Calculated properties

Formula  Space group  Case  Method  Remark  Result
Nb$_{2}$ZrSnS$_{8}$  P3m1, #156  $\mathrm{Pb_{Sn}}$, on 1 of 4 sublattice sites  rev-vdW-DF2  doubtful: it includes the strain energy of another functional's geometry  substitution energy E$_{sub}$ 1.6 eV
RuCaSrH$_{6}$  F$\bar{4}$3m, #216  -  HSE06  -  formation energy per atom -0.7 eV/atom
HRhS$_{2}$  Pmn2$_{1}$, #31  sheet, 3-layer  rVV10  -  CBM effective mass 0.22 m_0
Zn$_{6}$CdS$_{7}$  R3m, #160  $\mathrm{I_{S}}$ (site 4 of 7), on 1 of 21 sublattice sites  LDA  doubtful: it includes the strain energy of another functional's geometry  substitution energy E$_{sub}$ 2.5 eV
dimolybdenum carbide  Pbcn, #60  -  LDA  -  density of electronic states g(E) within roughly 0.4 eV on either side of the Fermi level 0.584 states/eV per atom
In$_{3}$Pt$_{12}$Zr  P4/mmm, #123  $\mathrm{Ga_{In}}$ (site 2 of 2), on 1 of 6 sublattice sites  r2SCAN  -  lattice parameter a 4.009 Å; lattice parameter c 15.97 Å; mean distance between the dopant and its 12 nearest neighbours 2.805 Å; relative change in volume per atom -0.899 %
lanthanum monogermanide(100) surface  Cmcm, #63  6.8 Å thin film  PBEsol  -  E$_{vac}$ − E$_{F}$ 3.5 eV
Zn$_{7}$Ir$_{3}$  P$\bar{1}$, #2  $\mathrm{Ni_{Zn}}$ (site 4 of 4), on 1 of 21 sublattice sites  PET-OMat-S (machine-learned potential)  -  substitution energy E$_{sub}$ -0.1 eV
TaW6  R-3  (10-10) surface, 6.8 Å film  r2SCAN  -  density of electronic states g(E) within roughly 0.2 eV on either side of the Fermi level 0.814 states/eV per atom
Bi$_{2}$PdY$_{6}$(10$\bar{1}$0) surface  P$\bar{6}$2m, #189  21.7 Å thin film  HSE06  -  calculated bandgap 0.0 eV
IrCr(11$\bar{2}$0) surface  P$\bar{6}$m2, #187  12.0 Å thin film  PET-OMat-S (machine-learned potential)  -  surface formation energy 2.8 J m-2
BaPdSn  P213  (001) surface, 14.2 Å film  BEEF-vdW  -  E$_{vac}$ − E$_{F}$ 3.5 eV